Computed values

With HSE06, we obtain for a neutral missing potassium atom (v_K) in Sn2NaKCl6 [R3, No. 146] (40-atom cell, from the pure elements) (remark: doubtful: it includes the strain energy of another functional's geometry) a formation energy of 4.0 eV.
Calculations on neutral antisite magnesium on the lanthanum sublattice (Mg_La) in Al4Zn3La2Mg [P-4m2, No. 115] (30-atom cell, from the pure elements) with r²SCAN yield a formation energy of 3.0 eV.